Simulation summary

According to DFT-PBEsol, orthorhombic V6W5Mo (001) [Immm, orthorhombic] (12.9-Å-thick slab) has a workfunction of 4.86 eV.
According to DFT (r2SCAN), orthorhombic Ta2MoN3 (110) [Pmc21, orthorhombic] (8.2-Å-thick slab) has a workfunction of 3.78 eV.
At the AM05 level, tetragonal Sc3AuAl2 (110) [P4/mmm, tetragonal] (12.0-Å-thick slab) shows a workfunction of 3.47 eV.
According to optB88-vdW, tetragonal Zr4IrPt (101) [P4/mcc, tetragonal] (6.3-Å-thick slab) has a workfunction of 3.42 eV.